Compound & System & Theory & Remark & Result \\
\hline
Si(100)-p(2×2) (clean, buckled dimers) & surface Si atom (bonded to 3 Si, and to O of the adsorbate; 0.4 Å below the adsorbate-free surface's top heavy atom) beside intact adsorbed Mo(CO)6, θ = 0.85 nm⁻² & PBEsol ΔSCF on r2SCAN+rVV10 geometries & its lab check passed, but had no case like this; at best metastable, as a reacted form is lower & Si 2p3/2 core-electron binding energy (CEBE) from the adsorbate-free substrate's vacuum level on a scale anchored to one measured line 105.31 eV; silicon 2p3/2 core-electron binding energy shift (ΔCEBE) from the same level in the substrate 0.97 eV \\
adsorbate-free β-Si$_{3}$N$_{4}$(0001) & surface Si atom (bonded to 3 N, and to Ru of the adsorbate; 0.1 Å below the adsorbate-free surface's top heavy atom) beside intact adsorbed RuCp2, θ = 0.67 nm⁻² & r2SCAN ΔSCF on r2SCAN+rVV10 geometries & its lab check passed, but had no case like this; the surface is metastable, as it has a lower form; partly dissociated, with a bond stretched by over 18% & Si 2p3/2 core-electron binding energy (CEBE) from the adsorbate-free substrate's vacuum level on a scale anchored to one measured line 107.04 eV; silicon 2p3/2 core-electron binding energy shift (ΔCEBE) from the same level in the substrate 0.23 eV; ΔBE_initial(Si 2p3/2) vs. substrate peak 0.75 eV; final-state (screening) contribution to the Si 2p3/2 binding energy shift from the substrate line -0.52 eV \\
bare C54-TiSi2(001) & surface Si atom (bonded to 2 Si and 3 Ti, and to C of the adsorbate; 0.1 Å above the adsorbate-free surface's top heavy atom) beside intact adsorbed CO, coverage 0.64 per nm² & r2SCAN ΔSCF on r2SCAN+rVV10 geometries & its lab check passed, but had no case like this; the thin slab distorts; the surface is metastable, as it has a lower form & binding energy E$_{b}$ of the silicon 2p3/2 level with respect to the Fermi energy after calibration to one experimental line 99.28 eV; silicon 2p3/2 core-electron binding energy shift (ΔCEBE) from the same level in the substrate 0.31 eV; ΔBE_initial(Si 2p3/2) vs. substrate peak 0.29 eV; final-state (screening) contribution to the Si 2p3/2 binding energy shift from the substrate line 0.02 eV \\
CoSi$_{2}$(111) (bare, Si-Co-Si termination) & Si atom (bonded to O and 3 C) of intact adsorbed SiMe3(OH), θ = 0.91 nm⁻² & PBEsol ΔSCF on r2SCAN+rVV10 geometries & its lab check passed, but had no case like this; the hole is probably overscreened in this small cell & binding energy E$_{b}$ of the silicon 2p3/2 level with respect to the Fermi energy after calibration to one experimental line 101.61 eV; silicon 2p3/2 core-electron binding energy shift (ΔCEBE) from the same level in the substrate 2.03 eV \\
bare NiSi(010), in the setting Pnma, whose b is the shortest axis & surface Si atom (bonded to H, 4 Ni and Si; 0.2 Å above the adsorbate-free surface's top heavy atom) beside reacted HCl (split into Cl (on Si) and H (on Si)), coverage 0.89 per nm² & PBEsol ΔSCF on r2SCAN+rVV10 geometries & its lab check passed, but had no case like this; the thin slab distorts; the surface is metastable, as it has a lower form; other products may be lower & binding energy E$_{b}$ of the silicon 2p3/2 level with respect to the Fermi energy after calibration to one experimental line 99.33 eV; silicon 2p3/2 core-electron binding energy shift (ΔCEBE) from the same level in the substrate -0.44 eV \\
SiO$_{2}$ (amorphous, dried, strained and exposed Si, free OH: 1.4/nm²) & surface Si atom (bonded to 3 O, and to Cl of the adsorbate; 0.9 Å below the adsorbate-free surface's top heavy atom) beside reacted TaCl5 (inserted into a surface Si-O bond), θ = 0.69 nm⁻² & HSE06 ΔSCF on r2SCAN+rVV10 geometries & its lab check passed, but had no case like this; one small patch, and a learned potential made the glass; the surface is metastable, as it has a lower form; other products may be lower & Si 2p3/2 core-electron binding energy (CEBE) from the adsorbate-free substrate's vacuum level on a scale anchored to one measured line 109.35 eV; silicon 2p3/2 core-electron binding energy shift (ΔCEBE) from the same level in the substrate 0.50 eV \\
H-terminated Si$_{0.5}$Ge$_{0.5}$(100)-(2×1) (one H per dimer atom) & surface Si atom (bonded to Si and 2 Ge, and to O of the adsorbate; 0.1 Å below the adsorbate-free surface's top heavy atom) beside reacted acetic acid (turned into C2H5O2 (with H from the slab, on Si)), θ = 0.82 nm⁻² & PBEsol ΔSCF on r2SCAN+rVV10 geometries & one random arrangement of the alloy; other products may be lower & Si 2p3/2 core-electron binding energy (CEBE) from the adsorbate-free substrate's vacuum level on a scale anchored to one measured line 104.82 eV; silicon 2p3/2 core-electron binding energy shift (ΔCEBE) from the same level in the substrate 0.73 eV \\
clean Ir(111) & Si atom (in C3H9Si; bonded to 3 C, and to Ir of the surface) of reacted SiHMe3 (split into C3H9Si (on Ir) and H (on Ir)), θ = 0.98 nm⁻² & r2SCAN ΔSCF on r2SCAN+rVV10 geometries & its lab check passed, but had no case like this; other products may be lower & binding energy E$_{b}$ of the silicon 2p3/2 level with respect to the Fermi energy after calibration to one experimental line 98.97 eV \\
hydroxylated α-Al$_{2}$O$_{3}$(0001) (15.3 bridging OH/nm²) & Si atom (bonded to 4 F, and to O of the surface) of intact adsorbed SiF4, θ = 0.73 nm⁻² & r2SCAN ΔSCF on r2SCAN+rVV10 geometries & its lab check passed, but had no case like this; a bond of the surface opens & Si 2p3/2 core-electron binding energy (CEBE) from the adsorbate-free substrate's vacuum level on a scale anchored to one measured line 108.37 eV \\
hydroxylated monoclinic HfO2(-111), with 2.3 terminal OH and 2.3 bridging OH per nm² & Si atom (in Cl5Si2; bonded to 3 Cl and Si) of the adsorbed product of the step O-H* + Si2Cl6 → O-Si(SiCl3)Cl2* + HCl (SiCl3 = trichlorosilyl), coverage 0.76 per nm² & HSE06 ΔSCF on r2SCAN+rVV10 geometries & its lab check passed, but had no case like this; the product may have lower forms & Si 2p3/2 core-electron binding energy (CEBE) from the adsorbate-free substrate's vacuum level on a scale anchored to one measured line 106.90 eV \\
gaseous neopentasilane (Si5H12) & Si atom (bonded to 3 H and Si; one of 4 alike), isolated gas-phase molecule & HSE06 ΔSCF on r2SCAN+rVV10 geometries & - & E$_{B}$(Si 2p3/2) (E$_{vac}$ = 0, calibrated to one experimental line) 106.30 eV; Si 2p3/2 binding energy shift relative to Si bonded to 4 H in gas-phase SiH$_{4}$ -0.80 eV \\
clean Rh(111) & Si atom (bonded to N and 3 C; one of 2 alike) of intact adsorbed SiMe3(NHSiMe3), θ = 1.01 nm⁻² & RPBE ΔSCF on r2SCAN+rVV10 geometries & its lab check passed, but had no case like this; at best metastable, as a reacted form is lower & binding energy E$_{b}$ of the silicon 2p3/2 level with respect to the Fermi energy after calibration to one experimental line 100.25 eV \\
clean Co(0001) & Si atom (in C3H7ClSi; bonded to C and Cl, and to 2 Co of the surface) of reacted Si(nPr)Cl3 (split into C3H7ClSi (on Co) and 2 × Cl (on Co)), θ = 1.19 nm⁻² & PBEsol ΔSCF on r2SCAN+rVV10 geometries & its lab check passed, but had no case like this; other products may be lower & binding energy E$_{b}$ of the silicon 2p3/2 level with respect to the Fermi energy after calibration to one experimental line 99.96 eV \\
half-monolayer (2×1) phase of O in triply coordinated sites on Mo(110) & Si atom (bonded to 4 H) of intact adsorbed SiH4, θ = 0.89 nm⁻² & RPBE ΔSCF on r2SCAN+rVV10 geometries & its lab check passed, but had no case like this; at best metastable, as a reacted form is lower & binding energy E$_{b}$ of the silicon 2p3/2 level with respect to the Fermi energy after calibration to one experimental line 100.45 eV \\
bare NiAl(110) surface & Si atom (in Cl2HSi; bonded to H and 2 Cl, and to Ni of the surface) of reacted SiHCl3 (split into Cl2HSi (on Ni) and Cl (on Al and Ni)), θ = 1.08 nm⁻² & r2SCAN ΔSCF on r2SCAN+rVV10 geometries & its lab check passed, but had no case like this; other products may be lower & binding energy E$_{b}$ of the silicon 2p3/2 level with respect to the Fermi energy after calibration to one experimental line 101.01 eV \\